Computed values

r2SCAN + harmonic transition-state theory gives an O3≡Si• dangling bond near the SiO$_2$/Si$_{0.75}$Ge$_{0.25}$(110) interface, with the Si$_{0.75}$Ge$_{0.25}$ pseudomorphically strained to Si (4.3 Å into the amorphous SiO2 from interface 2, total charge 0, reaction: Si• + H2O → Si-OH + H) (remark: one path at one site in one model; an end point may not be fully relaxed; only H's modes are counted, with one too many at the saddle; no tunnelling; not checked against measurements) a deuterium kinetic isotope effect (k$_H$/k$_D$) on the forward rate constant at 125 °C of 1.0, a deuterium kinetic isotope effect (k$_H$/k$_D$) on the forward rate constant at 400 °C of 1.0, a deuterium kinetic isotope effect (k$_H$/k$_D$) for the backward reaction at 125 °C of 0.2 and a deuterium kinetic isotope effect (k$_H$/k$_D$) for the backward reaction at 400 °C of 0.4.

r2SCAN+rVV10 predicts that CpH adsorbed on hydroxylated α-Al2O3(0001), with 15.3 bridging OH per nm² (molecularly adsorbed at 0.73 per nm²) (remark: not checked against measurements) has an adsorbate binding energy E$_b$ (more negative = stronger binding) of -0.54 eV.

ωB97M-V/SMD//B3LYP-D4 with no outer waters gives aqueous [PtCl4(H2O)2] (octahedral, singlet) a smallest Wiberg bond order among the Pt–Cl bonds of 0.48, a maximum Pt–Cl Wiberg bond index of 0.65 and a Wiberg bond index between platinum and the aqua ligand of 0.26.

PBEsol on r2SCAN+rVV10 geometries predicts that a freestanding ZrO$_2$ membrane with ($\bar{1}$11) faces and 5 cation layers, derived from the monoclinic P21/c polymorph (each surface carrying 1 added HF per 44 Å²) (remark: not checked against measurements; sensitive to the arrangement of H) has a magnitude of the vacuum-level step across the film of 0.00 eV.

PBEsol gives aluminum-on-lanthanum-site plus lanthanum monovacancy pair in cubic Al$_2$La (Fd$\bar{3}$m, No. 227) (remark: not checked against measurements) a pairing energy (isolated defects minus complex) for La vacancy and Al on La's site of -0.02 eV.

PBEsol on HSE06 geometries predicts that the point defect Au$_\text{i}$ in beta-N$_4$Si$_3$ (P6$_3$/m, No. 176) (charge -2, spin 1/2, about Cs symmetry, nucleus: Au with 4 Si at 2.54 to 2.68 Å and 7 N at 2.65 to 2.88 Å, part of the defect, 2.68 Å from the atom with the most spin) (remark: this charge is never the stable one) has a N↑ − N↓ in the atom's Voronoi cell of 0.086 electrons.

r2SCAN with HSE06 band edges predicts that the point defect Ru$_\text{i}$ in cubic O$_3$Y$_2$ (remark: a lower state may be missing; a further charge may be stable) has a lowest stable defect charge state of -2 e.

optB88-vdW on rev-vdW-DF2 geometries gives an ordered monolayer of the alkyne C12H5F17 (R-C≡CH → RCC* + ½ H2, R = 1H,1H,2H,2H-perfluorodecyl) on pristine W(110) (2.83 molecules/nm², 1 per cell) (remark: this kind of calculation missed its lab check; such changes were mostly too negative; noisy by about 0.05 eV) a ΔWF upon coating of 0.39 eV.

TASK gives a C dangling bond (backed by three Si, a C adatom over a second-layer C) near the interface of SiO2 on the polar faces of 4H-SiC (model 2) (0.4 Å into the a-SiO$_2$ from interface 1, (0001) Si face of 4H-SiC in contact with SiO$_2$) (remark: one site in one model; one charge is only metastable; the same calculation in HSE06 missed its lab check) a 0/-1 CTL referenced to the 4H-SiC VBM of 3.04 eV.

PBEsol gives a 6-atom Al cluster on Mo(110) (unreacted with the surface) (remark: the same calculation in r2SCAN+rVV10 missed its lab check) an energy of the heaped or upright form less the flat-lying form of 1.14 eV.

r2SCAN+rVV10 predicts that (Ba, Ta) co-doped monoclinic ZrO$_2$ (P21/c) with 3.12% Ba and 6.25% Ta on the cation sites (relaxed lattice parameters and positions (zero stress), one Zr$_{29}$Ta$_2$BaO$_{64}$ SQS, no configurational averaging) has a density ρ of 6.145 g/cm^3 and an effective polar phonon wavenumber of 335 cm^-1.

r2SCAN+rVV10 predicts that Gd,Ce-codoped t-HfO$_2$ (P42/nmc) with 6.25% Gd and 3.12% Ce on the cation sublattice and 1.56% of O sites vacant for charge compensation (relaxed lattice parameters and positions (zero stress), one Hf$_{29}$Gd$_2$CeO$_{63}$ SQS, no configurational averaging) (remark: the tetragonal cell is distorted, and is tetragonal only on average) has an ECN(Gd) of 7.8, an average bond length of Gd of 2.351 Å, an ECN(Hf) of 6.6, an average bond length of Hf of 2.133 Å, an ECN(Ce) of 7.8 and an average bond length of Ce of 2.321 Å.

PBEsol predicts that the band of the O-H stretch of hydrogen-bonded OH bonded to Ga (one mode per cell) on GaN(0001), with OH on three in four of the top Ga atoms and H2O on the rest (1.0 nm² cell) (remark: the slab has an unscreened polarization field) has an average length of the stretching bonds of 0.986 Å.

ωB97M-V//r2SCAN+rVV10 predicts that the reaction O-H* + Ru(tmm)(CO)3 → O-Ru(CO)3(tmm·H)* (Ru(tmm)(CO)3 = tricarbonyl(trimethylenemethane)ruthenium) at a full inhibitor layer of aniline (bound by aniline → C6H6N* + H*; 1.4 per nm²), less one molecule per cell, on dehydrated amorphous SiO$_2$ with 1.4 free OH groups per nm² and strained, exposed Si atoms (surface cell area 1.45 nm²) (remark: not checked against measurements; one patch of a glass that a learned potential made; the slab has a lower form) has an E$_{TS}$ relative to the separated reactants of 0.58 eV, an E$_{TS}$ − E$_{IS}$, with the adsorbed state as initial state (IS) of 1.30 eV, a transition-state energy difference between the inhibited and uninhibited surfaces (inhibited − uninhibited, each at its best site) of 0.20 eV and a ΔE, separated reactants → adsorbed products of -0.99 eV.

rev-vdW-DF2 predicts that the reaction of adsorbed MoO(NH$_3$)Cl$_3$ to form adsorbed MoO(HCl)(NH$_2$)Cl$_2$ at the molybdenum/nitrogen-terminated (001) face of beta-phase Mo$_2$N (remark: this method missed its lab check) has an energy barrier for the surface reaction from the adsorbed initial state of 1.36 eV.

r2SCAN+rVV10 predicts that a vacuum-separated Hf$_{0.5}$Zr$_{0.5}$O$_2$ (001) slab containing 6 cation planes and constructed from the non-centrosymmetric orthorhombic structure (space group Pca2_1) (polar axis: c, cation order: alternating Hf/Zr planes, H$_2$O uptake per face: 2 per 26 Å² cell, face labels: by as-cut polarization) (remark: not checked against measurements; the film left that phase as it relaxed, and what it became depends on the search) has a mean nearest-neighbor cation–anion distance in cation layer 1 from the polarization's positive face of 2.125 Å, a mean nearest-neighbor cation–anion distance in cation layer 2 from the polarization's positive face of 2.117 Å, a mean nearest-neighbor cation–anion distance in cation layer 3 from the polarization's positive face of 2.119 Å, a mean nearest-neighbor cation–anion distance in cation layer 4 from the polarization's positive face of 2.119 Å, a mean nearest-neighbor cation–anion distance in cation layer 5 from the polarization's positive face of 2.118 Å and a mean nearest-neighbor cation–anion distance in cation layer 6 from the polarization's positive face of 2.125 Å.

ωB97M-V/SMD//B3LYP-D4 gives the second transition state in the aqueous cleavage of the Si-O bond of Si(OSiH3)(OH)2-OH (a cluster model of SiO2) by HF (3 further explicit waters, etchant at 1 mol/L, associative path; at this point: H transfer) a Si-O WBO (bond to leaving group) of 0.74, an IAO charge on the central Si atom of 1.91 e and an IAO charge q(O) of the leaving atom of -0.94 e.

scalar-relativistic r2SCAN gives an isolated neutral Ge–Ir atom pair (lowest-energy state found, with respect to the isolated atoms) (remark: not checked against measurements; lacks spin-orbit coupling, which matters here) a potential energy of interaction with the atoms 1.6 Å apart of 6.223 eV, a potential energy of interaction with the atoms 1.8 Å apart of -1.493 eV and a potential energy of interaction with the atoms 2 Å apart of -4.254 eV.

CCSD(T)//ωB97X-D3(BJ) predicts that the gas-phase dissociative ionization e⁻ + Bi(NMe2)2 → Bi(NMe2)⁺ + NMe2 + 2 e⁻ (remark: not checked against measurements; spin-contaminated) has a thermodynamic threshold (T = 0 K) of 8.25 eV.

LAK on r2SCAN geometries gives a Ga atom (neighbours O at 1.82, 1.83, 1.92 and 1.92 Å; nearest metal Zn at 2.84 Å; 7.72 Å from the defect) at an O vacancy holding one H (charge 0; as H on metal; the missing O was bonded to 2 Ga and 2 Zn; nearest metals Zn at 1.9 Å, Zn at 2.0 Å, Ga at 2.4 Å, Ga at 2.4 Å and Zn at 3.1 Å) in amorphous GaZnO_x (Ga/Zn = 1/1) (remark: a learned potential made the glass; this form is never the stable one in HSE06) an integrated s spin density within the atom's PAW sphere of 0.003 electrons, an on-site p spin magnetisation within the PAW radius of 0.002 electrons and a spin-up minus spin-down d occupation in the atom's PAW sphere of 0.000 electrons.

transition-state theory on ωB97M-V//PBE0-D3(BJ) gives the gas-phase reaction W(NtBu)2(NMe2)2 → W(NtBu)2H(NMe2) + MeN=CH2 (remark: not checked against measurements) a log10 of the high-pressure-limit unimolecular rate constant k∞ in s⁻¹ at 200 °C of -11.3, a log10 of the high-pressure-limit unimolecular rate constant k∞ in s⁻¹ at 300 °C of -7.1 and a log10 of the high-pressure-limit unimolecular rate constant k∞ in s⁻¹ at 400 °C of -4.2.

harmonic transition-state theory on rev-vdW-DF2 gives SiCH₃* + H* → Si* + CH₄* on IrSi(011) (Si termination, cell with b < a < c) (remark: this method missed its lab check on barriers) a log10 of the site-normalized forward rate constant in s⁻¹ at unit coverages, 200 °C of -6.4, a log10 of the site-normalized forward rate constant in s⁻¹ at unit coverages, 300 °C of -3.1, a log10 of the site-normalized forward rate constant in s⁻¹ at unit coverages, 400 °C of -0.7 and a log10 of the reverse rate constant in s⁻¹ at 300 °C, per site at unit coverages of -1.9.

ωB97X-D3(BJ) predicts that the gas-phase reaction HfCl4 + SiH(OSiH3)3 → Hf(Si(OSiH3)3)Cl3 + HCl (second reactant: a molecular model of a hydride; surface modeled: silica) (remark: the new group bends back onto the metal, which a surface may not allow) has a ΔS$_r$(T = 298 K, P = 1 bar) of -11.9 J/(mol K) and a ZPE contribution to the enthalpy of reaction of -6.9 kJ mol⁻¹.

r2SCAN with semicore states predicts that an O atom (bonded to 2 In and 2 Zn at 1.94 to 2.40 Å) in amorphous InZnO_x (In/Zn = 1/3) (pristine, quenched model 2) (remark: such values missed their lab check; a learned potential made the glass; the sign means little, as η is near 1) has an oxygen-17 quadrupolar coupling C_Q of -1.39 MHz.